DFT results

[transition-state theory on rev-vdW-DF2//r2SCAN+rVV10] a-SiO₂ slab with 4.1 surface OH per nm², reaction O-H* + MoOF4 → O-MoOF3* + HF, 1.45 nm² surface unit cell, gas-phase pressure of 10 Pa (remark: this method missed its lab check on sticking probabilities; one patch of a glass that a learned potential made; the slab has a lower form): log10 of the net rate per site in s⁻¹, ignoring competing reactions (150 °C) = 4.1, log10 of the net rate per site in s⁻¹, ignoring competing reactions (250 °C) = 3.6, log10 of the net rate per site in s⁻¹, ignoring competing reactions (350 °C) = 2.9, log10 of the net rate per site in s⁻¹, ignoring competing reactions (450 °C) = 2.4